Simulation summary

Q: What does PET-OMat, in a cluster expansion on structures that the potential relaxed and DFT didn't give for Pr3SbSe3 [R3c] (pair: Sb Se)?
A: The anti-site defect concentration at T = 1000 K (MLIP-trained CE) is 75 % and the ordering energy from an MLIP-based cluster expansion is 3 meV atom⁻¹.